Simulation summary

Task: estimate the DFT-PBE result for GeIn in Pm-3m.
Answer: formation energy 0.22 eV/atom

Task: estimate the MACE-MPA-0 (machine-learned potential) result for MgCuO2 in P-4m2.
Answer: formation energy -1.63 eV/atom

Q: What does r2SCAN+rVV10 give for ZrSiC2 in P3m1, No. 156 (remark: doubtful: it includes the strain energy of another functional's geometry)?
A: The formation energy is -0.13 eV/atom.

Task: estimate the PET-MAD-S 1.6 (machine-learned potential) result for TiNbSi in P3m1.
Answer: formation energy -0.12 eV/atom

Task: estimate the DFT-PBEsol result for TiPtAl2 in P3m1, No. 156.
Answer: formation energy -0.43 eV/atom

Task: estimate the DFT-PBEsol result for Pb2HgTe3 in P-3m1.
Answer: formation energy -0.24 eV/atom

Q: What does revTPSS give for Al2NP in P3m1, No. 156 (remark: doubtful: it includes the strain energy of another functional's geometry)?
A: The formation energy is -0.68 eV/atom.

Task: estimate the PET-OMAD-S (machine-learned potential) result for Ti2Cd in I4/mmm, No. 139.
Answer: formation energy -0.11 eV/atom